DFT results

Q: What does B2GP-PLYP-D3(BJ)//ωB97X-D3(BJ) give for the gas-phase dissociative ionization e⁻ + Ti(NCO)(OMe)3 → Ti(OMe)3 + NCO⁺ + 2 e⁻ (remark: not checked against measurements)?
A: The minimum energy thermochemically required for the reaction at 0 K is 16.33 eV.

Task: estimate the r2SCAN+rVV10 result for a shorted FeCAP made of (111)-oriented Pca21 Hf0.5Zr0.5O2 and Ru(0001) electrodes (4 cation planes thick, ordered alloy, hcp Ru strained to fit the film, abrupt single-domain model, polarization counted from cubic fluorite, at the interface that the polarization points away from) (remark: not checked against measurements).
Answer: interlayer spacing between the last cation layer of the film and the first electrode layer 2.90 Å, rumpling of the electrode's first atomic plane 0.15 Å, QTAIM charge per unit area on the closer half of the electrode 1.39 e/nm², mean QTAIM charge of the outermost O atoms in the film -1.24 e and maximum vertical offset Δz of the film's O from its outermost cations (positive toward the electrode) 0.99 Å

Task: estimate the LAK on r2SCAN geometries result for an In atom (bonded to 5 O; 3.87 Å from the defect) at an O vacancy (charge +2; the missing O was bonded to 3 In; nearest metals In at 2.6 Å, In at 2.6 Å, In at 2.7 Å, In at 3.1 Å and In at 3.5 Å) in amorphous In-Ga-Zn oxide (In:Ga:Zn = 3:1:1) (remark: such values missed their lab check, which had only other elements; a learned potential made the glass).
Answer: ¹¹⁵In C_Q -140 MHz

Q: What does transition-state theory on optB88-vdW//r2SCAN+rVV10 (no better than guessing on published processes) give for the initial uptake of MoO2Cl2 after the inhibitor pyridine (100 Pa; a full layer wherever it stays) on bare Mo(110) vs. a-Ta2O5 (4.7 OH/nm²) (precursor gas at 10 Pa) (remark: r2SCAN+rVV10 missed its lab check on sticking probabilities; first steps on ideal surfaces, not a film's selectivity; one patch of a glass that a learned potential made; the slab has a lower form; this approach missed its lab check on selectivity; uptake on Mo(110) is rough; uptake on Ta2O5 may be too high)?
A: The lg of the substrate-to-substrate uptake rate ratio, Mo(110) divided by Ta2O5, T = 250 °C is -3.1, the lg of the substrate-to-substrate uptake rate ratio, Mo(110) divided by Ta2O5, T = 400 °C is -3.5 and the lg of the substrate-to-substrate uptake rate ratio, Mo(110) divided by Ta2O5, T = 550 °C is -3.6.

Q: What does HISS give for a vacant O site near the interface of SiO2 on the (110) surface of Si0.75Ge0.25 strained to Si (interface 2, 4.7 Å into a-SiO2, site CN = 2 (Si), εF at VBM of Si0.75Ge0.25, μ set by the O2 molecule) (remark: one site in one model; not checked against measurements)?
A: The formation energy of the +2 charge state is 7.71 eV, the formation energy of the +1 charge state is 8.18 eV and the formation energy of the 0 charge state is 5.49 eV.

Q: What does PBEsol + non-self-consistent spin-orbit coupling on rescaled r2SCAN geometries give for a freestanding 0.8-nm-thick (0001)-oriented thin film of molybdenum phosphide (P-6m2, hexagonal) (5-atomic-layer slab, Mo termination on both surfaces, ordered O overlayer adsorbed on the upper one at a coverage of 5.5 atoms/nm², 300 K, current ∥ [1-100]) (remark: not checked against measurements; for the clean film: functionals differ widely on its moments)?
A: The ballistic conductance relative to the clean film along the same crystal direction is 0.648.

Task: estimate the rev-vdW-DF2 result for NO on Si-terminated Mo3Si(110) (remark: this method missed its lab check).
Answer: chemisorption or physisorption energy (negative if bound) -2.35 eV and ΔE_form with NH3, H2O and H2 gases as the energy reference 1.87 eV

Q: What does rev-vdW-DF2 give for the surface reaction BH2OH_ads → BHOH_ads + H_ads on single-crystal Mo(111) (remark: this method missed its lab check)?
A: The Ea from the adsorbed reactant is 0.17 eV and the TS energy vs. gas-phase reactant is -1.74 eV.

Task: estimate the r2SCAN + spin-orbit coupling + Boltzmann transport with a constant mean free path result for alpha-gold monoselenide (r²SCAN geometry, b < c < a setting) (remark: not checked against measurements; without dispersion, so weakly bound layers or chains may lie too far apart).
Answer: Δρ⊥/ρ0 (orbital, averaged over three axes, Bλ = 100 T·nm) 1.2 %, Δρ⊥/ρ0 (orbital, averaged over three axes, Bλ = 1000 T·nm) 93 %, orbital contribution to the longitudinal magnetoresistance at Bλ = 100 T nm, averaged over x, y and z 0.38 % and orbital contribution to the longitudinal magnetoresistance at Bλ = 1000 T nm, averaged over x, y and z 8.0 %

Q: What does PBEsol (partly with r2SCAN force constants) + T-matrix and Boltzmann transport give for aluminum-site arsenic (As_Al) in alpha-alumina (1E20 defects/cc, defect charge +2, free-carrier scattering off) (remark: the same calculation in r2SCAN missed its lab check on dopants that give free carriers; the defect's scattering is probably a little low)?
A: The average inverse relaxation time for phonon-defect scattering at 2 THz (force-constant change ΔK only) is 0.11 ns⁻¹, the average inverse relaxation time for phonon-defect scattering at 3 THz (force-constant change ΔK only) is 0.59 ns⁻¹, the average inverse relaxation time for phonon-defect scattering at 4 THz (force-constant change ΔK only) is 2.1 ns⁻¹, the average inverse relaxation time for phonon-defect scattering at 6 THz (force-constant change ΔK only) is 22 ns⁻¹, the average inverse relaxation time for phonon-defect scattering at 8 THz (force-constant change ΔK only) is 65 ns⁻¹ and the average inverse relaxation time for phonon-defect scattering at 12 THz (force-constant change ΔK only) is 120 ns⁻¹.

Task: estimate the ωB97M-V//ωB97X-D3(BJ) result for gaseous CrCl (name: chromium monochloride).
Answer: Cr 3d weight in the hole orbital created by vertical ionization 52 %, Cr 4s weight in the hole orbital created by vertical ionization 39 %, Cl 3p weight in the hole orbital created by vertical ionization 5 % and root-mean-square radius of the orbital emptied on vertical ionisation 1.4 Å

Q: What does r2SCAN give for interstitial O in amorphous In-Ga-Zn oxide (In:Ga:Zn = 4:1:1) (charge -1, with O bonded to In at 2.19 Å, In at 2.20 Å, In at 2.24 Å) (remark: a learned potential made the glass)?
A: The Bader charge of that O is -0.92 e.